B diffusion along the coincidence interface of Rh(111) with Si-terminated 3C-SiC(111), 4:3 supercell match, relative rotation 30°, with the strain (0.7% and 0.7%) applied to SiC by RPBE (remark: the same calculation in r2SCAN missed its lab check; an idealized interface) -> solute segregation energy from the preferred site in bulk rhodium (negative for binding) -0.29 eV
atomic P adlayer on Al/Ru-terminated RuAl(110), 1.01 nm² surface supercell by r2SCAN+rVV10//rev-vdW-DF2 (remark: not checked against measurements; the slab's lower magnetic state isn't used) -> integral formation energy per adsorbate at 13.8 nm⁻², PH₃(g)/H₂(g) references -1.15 eV, integral formation energy per adsorbate at 15.8 nm⁻², PH₃(g)/H₂(g) references -0.93 eV